Calculated properties

## Ni2TaAl [P6_3/mmc, hexagonal]
r2SCAN results
cell volume per atom: 13.3 Å³/atom

## AgAlGeS4 [I-4, tetragonal]
r2SCAN + SOC results
r²SCAN bandgap including SOC: 2.57 eV

## CsCeF4 [Pnma, orthorhombic]
r2SCAN+U results
cell volume per atom: 17.8 Å³/atom

## SnP2O7 [P-1]
r2SCAN results
stiffness coefficient c24: 6.1 GPa
stiffness coefficient c25: 0.3 GPa
stiffness coefficient c26: 15.2 GPa
stiffness coefficient c34: -6.2 GPa
stiffness coefficient c35: 9.1 GPa
stiffness coefficient c36: 7.5 GPa

## phenakite-type LiGaSiO4
r2SCAN results
stiffness coefficient c15: 0.6 GPa

## SrAgScTe3 [Cmcm, orthorhombic]
r2SCAN+rVV10 shifted to the HSE06 gap results
refractive index n along [100] at λ = 589 nm: 3.64
refractive index at 589 nm for light polarized along b: 3.48
c-axis refractive index at 589 nm: 4.13

## Co4GeAs3 [Pm, monoclinic]
r2SCAN results
remark: metallic, and in good metals electrons carry most of the heat
Pugh's ratio B/G: 1.79
longitudinal sound velocity: 5.92 km/s
transverse acoustic velocity: 3.35 km/s
average speed of sound: 3.73 km/s
ΘD: 472 K
glass limit of κ_lat: 1.3 W m-1 K-1

## Sr2PtSi3 [Fmmm, orthorhombic]
r2SCAN results
ρλ product along the least favorable axis: 64.5 ×10⁻¹⁶ Ω m²